Computed values

* Ba<sub>2</sub>UZnO<sub>6</sub> (Fm-3m): DFT-r2SCAN average volume per atom 14.8 Å3/atom